Q: What does rev-vdW-DF2 give for a 5-layer stack of MoS2 in AbA BaB CbC BcB CbC stacking (sites lettered from the bottom, anions in capitals) (remark: not checked against measurements)?
A: The site-averaged electrostatic potential difference φ_2 − φ_1 (layers indexed bottom to top) is 10.3 mV, the site-averaged electrostatic potential difference φ_3 − φ_2 (layers indexed bottom to top) is 62.1 mV, the site-averaged electrostatic potential difference φ_4 − φ_3 (layers indexed bottom to top) is -0.4 mV and the site-averaged electrostatic potential difference φ_5 − φ_4 (layers indexed bottom to top) is -8.7 mV.

Task: estimate the r2SCAN+rVV10 result for a 4-layer stack of WS2 in AbA BaB AcA CaC stacking (sites lettered from the bottom, anions in capitals) (remark: not checked against measurements).
Answer: site-averaged electrostatic potential difference φ_2 − φ_1 (layers indexed bottom to top) 7.1 mV, sheet density of electrons donated by layer 1 to layer 2 above -0.09 ×10¹² cm⁻², site-averaged electrostatic potential difference φ_3 − φ_2 (layers indexed bottom to top) -54.4 mV, sheet density of electrons donated by layer 2 to layer 3 above 1.68 ×10¹² cm⁻², site-averaged electrostatic potential difference φ_4 − φ_3 (layers indexed bottom to top) -7.5 mV and sheet density of electrons donated by layer 3 to layer 4 above 0.05 ×10¹² cm⁻²

Task: estimate the rev-vdW-DF2 result for a 4-layer stack of WSe2 in AbA BcB CbC AcA stacking (sites lettered from the bottom, anions in capitals) (remark: not checked against measurements).
Answer: site-averaged electrostatic potential difference φ_2 − φ_1 (layers indexed bottom to top) -42.0 mV, site-averaged electrostatic potential difference φ_3 − φ_2 (layers indexed bottom to top) 0.0 mV and site-averaged electrostatic potential difference φ_4 − φ_3 (layers indexed bottom to top) 42.0 mV